Calculated properties

Within r2SCAN + transition-state theory, oxygen vacancy in amorphous mixed Ga–Zn oxide, metal ratio Ga:Zn = 2:1 (mean value over samples) (remark: a learned potential made the glass; not checked against measurements) is found to have a log₁₀(D / cm² s⁻¹) at 100 °C for EF = E_CBM, including trapping at q = 0 of -24.1, a log₁₀(D / cm² s⁻¹) at 200 °C for EF = E_CBM, including trapping at q = 0 of -19.2, a log₁₀(D / cm² s⁻¹) at 300 °C for EF = E_CBM, including trapping at q = 0 of -16.0 and a log₁₀(D / cm² s⁻¹) at 400 °C for EF = E_CBM, including trapping at q = 0 of -13.7.